Simulation summary

crystal, space group, case, method, remark, ionization potential [eV]
triclinic K2CdSbS4H, P-1, "(001) surface plane, terminated by H over S, K and Cd, from the bulk band edges", DFT-HSE06, -, 5.92
M-fergusonite NbTbO4, -, "(110) surface plane, terminated by TbO over O, from the bulk band edges", DFT-r2SCAN, 4f levels left out, 5.63
monoclinic AlCl3, C2/m, "(010) surface plane, terminated by half a plane of Cl over Al, from the bulk band edges", r2SCAN+rVV10, -, 9.14
tetragonal ZrHfO4, I4_1md, "(001) surface plane, terminated by 2 O over HfZr, from the bulk band edges", DFT-r2SCAN, -, 8.26